* C₁₂H₄F₄Cl₂Se₂ in P1̄, -1.5% uniaxial strain along [010], other dimensions held: rVV10 (remark: doubtful) hole mass (harmonic mean over directions) 1.088 m_e
* LuSbO4 in I41/a: r2SCAN meta-GGA (remark: doubtful) hole mass (harmonic mean over directions) 3.107 m_e
* Sr₂YBiO₂Te₃ in Cm, +2.4% biaxial strain in the (001) plane, other dimensions held: r2SCAN meta-GGA (remark: doubtful) hole mass (harmonic mean over directions) 0.643 m_e
* Na6AsPS8 in Pm, +2% uniaxial strain along [001]: r2SCAN meta-GGA (remark: doubtful) hole mass (harmonic mean over directions) 4.760 m_e
* SnZnSi₂O₆ in R3: MS2 hole mass (harmonic mean over directions) 0.963 m_e
* AgAlGeO4 in I-4, I-4 order with 33% unlike pairs: r2SCAN meta-GGA (remark: doubtful) hole mass (harmonic mean over directions) 4.630 m_e
* LuTaO₄ in Cmc2₁: DFT (PBEsol) hole mass (harmonic mean over directions) 1.846 m_e
* Hg2Zn5S5Se2 in R3m, +1.6% biaxial strain in the (0001) plane: DFT (PBEsol) hole mass (harmonic mean over directions) 0.262 m_e, energy relative to the unstrained cell 3.887 meV/atom, mean in-plane stress, positive in tension 1.846 GPa
* Zn₆TeS₅ in P31m: WC hole mass (harmonic mean over directions) 0.384 m_e
* C₁₂H₁₀N₂Te₂ in P1: HSE06+D3 (remark: doubtful) hole mass (harmonic mean over directions) 6.518 m_e
* Ag₂ZnSiSeTe₃ in Cm: TASK hole mass (harmonic mean over directions) 0.310 m_e
* InGa₅Te₃Se₃ in Cm: HLE17 hole mass (harmonic mean over directions) 0.507 m_e
* FrAgSnCl₂F₄ in C2, -0.8% biaxial strain in the (001) plane: HSE06 hybrid DFT (remark: doubtful) hole mass (harmonic mean over directions) 5.588 m_e
* CaZnC2O6 in R-3: DFT (PBEsol) hole mass (harmonic mean over directions) 2.219 m_e
* BaAl2ZrO6 in R32, on the lattice of BaAl2TiO6: DFT (PBEsol) hole mass (harmonic mean over directions) 0.956 m_e
* MgY2SiN4 in I-42m: TASK hole mass (harmonic mean over directions) 1.594 m_e
* Cs2KMoBr6 in Fm-3m: r2SCAN+rVV10 hole mass (harmonic mean over directions) 2.608 m_e, largest spin moment on one atom 2.505 μB
* NaScAg₂Cl₆ in R3, at 3 GPa: optPBE-vdW hole mass (harmonic mean over directions) 4.029 m_e
* H5NCl2 in Imm2, +1.8% shear strain between [010] and [001]: HLE17 (remark: doubtful) hole mass (harmonic mean over directions) 5.334 m_e
* C₄H₅N₃O₅ in P1̄, at 3 GPa: DFT-LDA hole mass (harmonic mean over directions) 2.940 m_e
* C₃H₆N₆O₅ in P2₁/c: r2SCAN+D3(BJ) (remark: doubtful) hole mass (harmonic mean over directions) 7.149 m_e
* PbBrCl in Cmmm: DFT-LDA hole mass (harmonic mean over directions) 0.907 m_e
* MgZn₅S₄Se₂ in P3m1, at 4 GPa: DFT (PBEsol) hole mass (harmonic mean over directions) 0.396 m_e
* In₂Te₃ in I4₁md: DFT (PBEsol) hole mass (harmonic mean over directions) 0.309 m_e, median energy of the optical transitions 3.871 eV; vs experiment: In2Te3 (α, cubic, F-43m): hole mass = 1.1 m_e